According to DFT (r2SCAN), monoclinic Ca3Co2Ge4 [C2/m, no. 12] has a worst-axis resistivity scaling figure of merit ρ_0 × λ of 50.5 ×10⁻¹⁶ Ω m².
At the DFT (r2SCAN) level, MoNi6Al [P4/mmm] shows a worst-axis resistivity scaling figure of merit ρ_0 × λ of 28.6 ×10⁻¹⁶ Ω m².
At the DFT (r2SCAN) level, Zr2CoGa3 [Cm] shows a worst-axis resistivity scaling figure of merit ρ_0 × λ of 46.0 ×10⁻¹⁶ Ω m².
According to DFT (r2SCAN), triclinic Ti4TaNb [P-1, no. 2] has a worst-axis resistivity scaling figure of merit ρ_0 × λ of 15.3 ×10⁻¹⁶ Ω m².